Computed values

Task: estimate the PBE0-D3(BJ)/SMD//B3LYP-D4 with no outer waters and a literature proton hydration energy result for the acid dissociation [MnCl(H2O)5]²⁺ ⇌ [MnCl(OH)(H2O)4]⁺ + H⁺ in water (remark: the same calculation in ωB97M-V/SMD missed its lab check; the method's mean absolute error on like measurements is 4.1 log units).
Answer: pK_a at 25 °C -5.1

Task: estimate the optB88-vdW//rev-vdW-DF2 result for the reaction Ta(CH3NCH2)(N(CH3)2)* → Ta(N(CH3)2)* + CH3NCH2* on Si-terminated TaSi2(10-12) (remark: this method puts whole depositions too far uphill).
Answer: reaction energy with each species adsorbed separately 0.11 eV

Task: estimate the LAK + defect scattering theory result for a nickel-for-titanium substitution in Al3Ti [I4/mmm] (Al3Ti-type structure) (remark: not checked against measurements).
Answer: isotropic average of the dilute-limit defect resistivity per at.% 43.3 μΩ cm per at.%

Q: What does r²SCAN on r²SCAN+rVV10 geometries give for a surface Ru atom (bonded to 9 Ru, and to Si of the adsorbate; 1.2 Å below the adsorbate-free surface's top heavy atom) beside reacted SiBr4 (split into Br2Si (on O and Ru) and 2 × Br (on Ru)) on 0.25 ML O(hcp)/Ru(0001)-(2×2) (0.99 nm⁻² coverage) (remark: other products may be lower)?
A: The net Bader charge of the ruthenium atom in the ground state is -0.23 e and the net Bader charge of the core-ionized ruthenium atom, core-hole charge included is -0.53 e.

Task: estimate the r²SCAN+rVV10 result for an isolated slab with 5 metal-atom layers built from bulk ferroelectric Pca21 ZrO2 in the (111) orientation (polar c direction, ε_∥ = +3% (biaxial), each 49 Å² cell carrying 1 extra OH⁻ on its positive surface and 1 extra H⁺ on its negative surface) (remark: not checked against measurements).
Answer: mean bond distance from O to its 2 nearest-neighbor cations at the surface the polarization points toward 2.03 Å, ⟨q_Bader⟩ of O_2c at the positive polar surface -1.29 e, mean bond distance from O to its 3 nearest-neighbor cations at the surface the polarization points toward 2.17 Å, ⟨q_Bader⟩ of O_3c at the positive polar surface -1.33 e, mean bond distance from O to its 4 nearest-neighbor cations at the surface the polarization points toward 2.20 Å and ⟨q_Bader⟩ of O_4c at the positive polar surface -1.35 e

Task: estimate the r²SCAN on r²SCAN+rVV10 geometries result for an O atom (bonded to C and Hf; accepting an H bond from O; one of 4 alike) of intact adsorbed Hf(OMe)4 on TiN(111) with a mixed O/OH termination (O:OH = 2:1) filling all sites of the next N layer (1.08 nm⁻² coverage) (remark: an idealized termination).
Answer: net Bader charge of the oxygen atom in the ground state -1.23 e and peak-to-peak variation of the initial-state oxygen 1s shift among like atoms 0.28 eV

Q: What does DD-PBE0 give for an O-O dimer formed by self-trapped holes (peroxide, defect charge +2) in an amorphous oxide with cation ratio In:Ga:Zn = 2:3:1 (localized within a few Å of an O site at the valence band maximum, originally coordinated by two Zn (1.90, 1.92 Å) and one In (2.07 Å)) (remark: a learned potential made the glass; not checked against measurements, and a related check on crystals missed; one site in one model)?
A: The E_CBM - E(0/2+) is 2.07 eV and the E(0/2+) - E_VBM is 1.44 eV.

Task: estimate the optB86b-vdW result for a single GaSe sheet on a polar monolayer Ga2Se3 substrate of the α-In2Se3 structure type (1×1-on-1×1 interface, polar layer strained to the common lattice, its dipole oriented away from the GaSe adjoining its hexacoordinate side) (remark: not checked against measurements).
Answer: interlayer adhesion energy 19.97 meV Å⁻², interlayer distance between facing atomic planes 3.120 Å and electrostatic potential offset of the upper vacuum from the lower vacuum -1.030 V

Task: estimate the r2SCAN result for wurtzite-type AlN with boron substituted on 4.17% and yttrium on 4.17% of the cation sites (zero stress, one Al44B2Y2N48 special quasirandom structure (SQS), single-domain) (remark: not checked against measurements).
Answer: piezoelectric tensor element e33 1.50 C m⁻², piezoelectric tensor element e31 -0.56 C m⁻², piezoelectric tensor element e15 -0.30 C m⁻² and e31,eff of a substrate-clamped thin film -1.03 C m⁻²

Task: estimate the DD-PBE0 on r²SCAN+rVV10 geometries result for anatase-type TiO2 with 1 Be on the Ti sublattice and 1 Be in interstitial positions per 8 formula units (lowest-energy config. found, stress σ = 0, s.g. P1) (remark: not checked against measurements).
Answer: theoretical energy band gap 3.48 eV

Task: estimate the r²SCAN+rVV10 result for polar orthorhombic (Pca21) ZrO2 with La on 6.25% of the cation sites, Al on 6.25% of the cation sites and compensating vacancies on 3.12% of the O sites (stress-free, one quasi-random Zr28La2Al2O62 cell) (remark: the polar phase is strongly distorted).
Answer: density 5.842 g/cm³ and effective phonon frequency of the polar modes 249 cm⁻¹

Q: What does HSE06-D3(BJ)//r²SCAN+rVV10 give for a neutral Ge atom on Si's site in H-covered 4H-SiC(11-20) (1.07 nm² cell) (remark: its k-points omit Γ, so the gap may be too wide)?
A: The theoretical gap of the thin slab with its surface states (with Ge in the fifth atomic layer) is 4.13 eV, the highest occupied level of the slab (with Ge in the fifth atomic layer, relative to vacuum) is -5.83 eV and the lowest unoccupied level of the slab (with Ge in the fifth atomic layer, relative to vacuum) is -1.70 eV.

Q: What does HSE06 on r²SCAN geometries give for a Zn atom (bonded to 4 O; 3.70 Å from the defect) at an O vacancy holding two H (charge +2; as one H on metal and a hydroxyl; the missing O was bonded to 2 In and 1 Zn; nearest metals In at 2.0 Å, Zn at 2.5 Å, Zn at 2.8 Å, Zn at 3.7 Å and Ga at 4.0 Å) in low-density a-InGaZnO4 (ρ = 4.75 g/cm³) (remark: such values missed their lab check; a learned potential made the glass; includes a lasting rearrangement of the glass)?
A: The ⁶⁷Zn C_Q is -17.8 MHz.

Q: What does r²SCAN with HSE06 band edges give for an interstitial cobalt atom in 4H-CSi [P6_3mc] (at the chemical-potential limit giving the lowest formation energy, Δμ(Co) = -0.4 eV (elemental reference)) (remark: a lower state may be missing; not checked against measurements)?
A: The defect formation energy ΔH_D,q (q = +2, E_F = E_V) is 3.11 eV, the defect formation energy ΔH_D,q (q = +1, E_F = E_V) is 3.44 eV, the defect formation energy ΔH_D,q (q = 0, E_F = E_V) is 5.12 eV, the defect formation energy ΔH_D,q (q = -1, E_F = E_V) is 6.95 eV and the formation energy with the Fermi level at midgap is 5.01 eV.

Q: What does r²SCAN-D4//ωB97X-D3(BJ) give for the gas-phase protolysis Ir(MeCp)(cod) + CH3OH → Ir(CH3O)(cod) + MeCpH (MeCpH: 1-methylcyclopentadiene, cod: 1,5-cyclooctadiene) (remark: the same calculation in ωB97M-V missed its lab check on transition metals' reaction enthalpies)?
A: The Δ_rH(298 K) is 166.1 kJ mol⁻¹.

Task: estimate the rev-vdW-DF2 result for the band of the scissor of GeH2 bonded to two Si (one mode per cell) at the reacting site before the step Cl* + H* → HCl(g) (with one atom from each of two neighbouring top atoms that aren't dimerised (GeH-Cl and GeH-H); each site atom also has an outer H) on otherwise H-covered Si(001)-2×1 (2.4 nm² cell) (remark: not checked against measurements).
Answer: out-of-plane IR intensity per cell 13 km/mol

Task: estimate the rev-vdW-DF2 result for CH3CHCHC* → CH2CHCHC* + H* on Ru/Si-terminated RuSi(110) with the CsCl structure (remark: this method missed its lab check).
Answer: E_a from the adsorbed reactant 1.01 eV

Q: What does scalar-relativistic Hartree-Fock give for the germanium–platinum neutral-atom pair in isolation (lowest state found, referenced to the free atoms) (remark: not checked against measurements)?
A: The interatomic potential at 0.35 Å is 8601.7 eV, the interatomic potential at 0.4 Å is 5884.1 eV, the interatomic potential at 0.45 Å is 4154.0 eV, the interatomic potential at 0.5 Å is 2979.2 eV, the interatomic potential at 0.6 Å is 1557.1 eV and the interatomic potential at 0.7 Å is 864.7 eV.

Task: estimate the PBE0-D3(BJ) result for the gas-phase reaction TiMeCl3 → TiMeCl2 + Cl.
Answer: Ti-Cl bond distance to the departing ligand in the reactant complex 2.178 Å, total Wiberg-Mayer bond order to the dissociating ligand 1.03, compliance-based force constant of the bond that breaks 253 N/m, QTAIM charge of the leaving ligand in the reactant -0.56 e and D_e (frozen fragment geometries) 439 kJ mol⁻¹

Q: What does PBEsol give for aluminum-doped tetragonal HfO2 (space group P42/nmc) with Al on 6.25% of its cation sites and compensating vacancies on 1.56% of its O sites (epitaxially strained to the (001) plane of the polar phase at 0% biaxial strain, in its own lowest-energy orientation, single Hf30Al2O63 SQS) (remark: the same calculation in r2SCAN+rVV10 missed its lab check; the tetragonal cell is distorted, and is tetragonal only on average)?
A: The tr(ε^S)/3 (static, relative) is 29.8, the ε_⊥ at constant strain (4-fold axis in-plane) is 35.1, the smallest principal value of ε_r^S (static) is 21.4, the second-largest principal static permittivity at constant strain is 32.3 and the highest principal component of the static clamped-strain permittivity is 35.7.

Task: estimate the HSE06 on r²SCAN+rVV10 geometries result for anatase TiO2 with 2 Sr for Ti and 2 O vacancies in 8 formula units (lowest arrangement found, stress-free, space group P-1) (remark: not checked against measurements; the anatase cell is probably only metastable; the anatase cell is partly reconstructed).
Answer: theoretical energy band gap 4.22 eV

Task: estimate the RPBE//r²SCAN+rVV10 result for the reaction H(g) → H(surface) on H-adsorbed Cu(100) (θ = 1.0 H/nm², initially adsorbate-free surface) (surface area of 1.01 nm² per cell) (remark: r2SCAN+rVV10 missed its lab check).
Answer: average ΔE of reaction over the coverage range from zero to the present coverage -2.24 eV

Task: estimate the r²SCAN+rVV10 result for the etch step (*O)2Si(OH)2 + H2O(g) → (*O)Si(OH)3 + *OH (H2O breaking the Si-O back bond, with a neighbouring group of the surface as the proton's relay; once the site has reacted with 1 H2O) on OH-terminated SiO2(101) (α-cristobalite, single silanols, 4.9 OH nm⁻²) (simulation cell of 1.63 nm²).
Answer: HOMO level of the slab before the etch step (E_vac = 0) -8.41 eV, energy of the lowest unoccupied state of the initial slab, referenced to vacuum -1.82 eV and change in surface-normal dipole per cell at the TS vs. the pre-reaction surface (outward positive) 0.22 e Å

Q: What does RPBE ΔSCF on r²SCAN+rVV10 geometries give for an F atom (in F5Mo; bonded to Mo, and to Ru of the surface) of reacted MoF6 (split into F5Mo (on Al and Ru) and F (on Al and Ru)) on bare RuAl(110) (coverage 1.00 per nm²) (remark: not checked against measurements; other products may be lower)?
A: The F 1s CLS vs. Mo-bonded F in gas-phase MoF6 (WF of the adsorbate-free surface added) is -4.02 eV.

Task: estimate the PBE0-D3(BJ)//ωB97X-D3(BJ) result for the gas-phase dissociative electron attachment e⁻ + VO(NH2) → V(NH2) + O⁻ (remark: not checked against measurements).
Answer: thermochemical onset at 0 K 4.60 eV

Task: estimate the PBE0-D3(BJ)/SMD//B3LYP-D4 result for the cleavage of the Si–O bond by H3PO4 in water for the Si(OSiH3)2(OH)-OSiH3 cluster model of SiO2 (3 extra explicit H2O, [etchant] = 1 M, associative pathway) (remark: this method missed its lab check; in ωB97M-V/SMD it lies below a neighboring minimum, so is no barrier from that side).
Answer: free energy of activation from the separated reactants to the first transition state at 25 °C (Si–O bond formation with 2 hydrogen transfers) 69.1 kJ mol⁻¹

Task: estimate the r²SCAN+rVV10 result for an individual W adatom on a one-atom-thick Ag overlayer lattice-matched to its W(110) substrate (remark: the clean slab's structure differs between functionals; the added element's arrangement is assumed).
Answer: energy change upon incorporation by exchange with a surface atom -4.046 eV

Q: What does ωB97M-V//ωB97X-D3(BJ) give for gaseous Rh(CO)(N2) (name: carbonyl(dinitrogen)rhodium)?
A: The Rh 4d weight in the excess-electron MO of the relaxed anion is 58 %, the Rh 5s weight in the excess-electron MO of the relaxed anion is 36 % and the RMS radius of the excess-electron orbital in the relaxed anion is 1.6 Å.

Task: estimate the r²SCAN on HSE06 geometries result for an interstitial hydrogen atom in h-BN (at the measured lattice, charge 0, spin 1/2, about C3v symmetry, nucleus: N with 3 B at 1.45 Å, 2.0 Å from the atom with the most spin) (remark: this charge is never the stable one).
Answer: ¹⁴N nuclear quadrupole coupling constant 0.30 MHz and spin-up minus spin-down electron count in the atom's Voronoi cell 0.087 electrons

Q: What does r²SCAN ΔSCF on r²SCAN+rVV10 geometries give for a Cl atom (in ClMoO2; bonded to Mo) of reacted MoO2Cl2 (split into ClMoO2 (on In and O) and Cl (on In)) on bare (111) surface of cubic bixbyite In2O3 (0.56 nm⁻² coverage) (remark: not checked against measurements; other products may be lower)?
A: The Cl 2p3/2 binding energy shift relative to Cl bonded to Mo in gas-phase MoO2Cl2 is -1.34 eV, the initial-state contribution to the chlorine 2p3/2 chemical shift from chlorine bonded to molybdenum in MoO2Cl2 vapour is -0.28 eV and the final-state component ΔE_final of the Cl 2p3/2 shift from Cl bonded to Mo in MoO2Cl2 gas is -1.06 eV.

Task: estimate the r²SCAN with semicore states result for an O atom (bonded to 3 In and 1 Ga at 1.86 to 2.46 Å) in amorphous In-Ga-Zn oxide (In:Ga:Zn = 5:1:3) (defect-free, quenched sample 4) (remark: such values missed their lab check; a learned potential made the glass).
Answer: ¹⁷O NMR quadrupolar coupling parameter C_Q 3.15 MHz

Q: What does RPBE + defect scattering theory give for a missing copper atom in AlCu3 [Pmmn] (4e Cu sublattice, a axis shorter than b axis) (remark: not checked against measurements)?
A: The isotropic average of the dilute-limit defect resistivity per at.% is 2.99 μΩ cm per at.%.